HfNbCu in P4/nmm / DFT-PBEsol / electronic DOS in a window of about ±0.2 eV centered on the Fermi energy 0.805 states/eV per atom / Hill shear modulus 57.94 GPa / polycrystalline Young's modulus (Hill) 154.0 GPa / C11 210.9 GPa / C12 113.9 GPa / C13 116.9 GPa
LaAu2Pb2 in I4/mmm / DFT-r2SCAN / electronic DOS in a window of about ±0.2 eV centered on the Fermi energy 0.345 states/eV per atom
L10 AuCu, -1.6% uniaxial strain along [001] / DFT-PBEsol / electronic DOS in a window of about ±0.2 eV centered on the Fermi energy 0.296 states/eV per atom
HfRh2Ga in I4/mmm / DFT-HSE06 / electronic DOS in a window of about ±0.2 eV centered on the Fermi energy 0.201 states/eV per atom / average Fermi velocity 8.877 10⁵ m/s / Hill shear modulus 87.68 GPa / polycrystalline Young's modulus (Hill) 230.5 GPa / C11 282.0 GPa / C12 168.1 GPa
CaCu3Ge in P4mm / DFT-HSE06 / electronic DOS in a window of about ±0.2 eV centered on the Fermi energy 0.305 states/eV per atom
WAs2 in C2/m / MS-B86bl / electronic DOS in a window of about ±0.2 eV centered on the Fermi energy 0.367 states/eV per atom
TiAgAl2 in P4mm / AM05 / electronic DOS in a window of about ±0.2 eV centered on the Fermi energy 0.551 states/eV per atom / average Fermi velocity 3.843 10⁵ m/s
ScCuPtSn in F-43m / OFR2 / electronic DOS in a window of about ±0.2 eV centered on the Fermi energy 0.356 states/eV per atom / average Fermi velocity 5.306 10⁵ m/s
ThSi2-type yttrium disilicide in I41/amd, -3% uniaxial strain along [100] / DFT-HSE06 / electronic DOS in a window of about ±0.2 eV centered on the Fermi energy 0.288 states/eV per atom / uniaxial normal stress (compression negative) -4.072 GPa
cobalt monoboride in Pnma / LDA (VWN) / electronic DOS in a window of about ±0.2 eV centered on the Fermi energy 0.207 states/eV per atom
Sr2CaInN3 in P4/mmm / DFT-PBEsol / electronic DOS in a window of about ±0.2 eV centered on the Fermi energy 0.255 states/eV per atom
Hf2SiP3 in P-4m2 / rev-vdW-DF2 / electronic DOS in a window of about ±0.2 eV centered on the Fermi energy 0.271 states/eV per atom
NiAuIn in Imma, +2% uniaxial strain along [010] / DFT-HSE06 / electronic DOS in a window of about ±0.2 eV centered on the Fermi energy 0.319 states/eV per atom / strain energy 1.684 meV atom⁻¹ / uniaxial normal stress (compression negative) 1.499 GPa
BaAg2Sn2 in I4/mmm / DFT-PBEsol / electronic DOS in a window of about ±0.2 eV centered on the Fermi energy 0.359 states/eV per atom
Mg3Au3Ge in R-3m / DFT-HSE06 / electronic DOS in a window of about ±0.2 eV centered on the Fermi energy 0.287 states/eV per atom
HfCr5Ga2 in P-4m2 / DFT-HSE06 / electronic DOS in a window of about ±0.2 eV centered on the Fermi energy 0.448 states/eV per atom